| Crystal | Symmetry | Case | Theory | Result |
|---|---|---|---|---|
| Mo2SSeTe2 | P3m1 | substitutional Sb on the Mo site (next to 6 Te), substituted fraction x = 1/8 | rev-vdW-DF2 | calculated energy separation between the highest filled and lowest empty states 0.000 eV |
| (001) pseudobrookite MgTi$_{2}$O$_{5}$ surface | - | 10.0 Å film | GGA-PBEsol | E$_{vac}$ − E$_{VBM}$ 6.13 eV |
| (100) KO$_{3}$Cl surface | #62 | 20.7 Å film | GGA-PBE | electron affinity χ 1.17 eV |
| TaGe2 | Fddd | - | PET-MAD-S 1.6 (machine-learned potential) | enthalpy of formation -0.19 eV atom⁻¹ |